We ran LDA on Li2CdSTe (P3m1) and found that its hole conductivity effective mass (directional harmonic mean) is 0.341 m_e.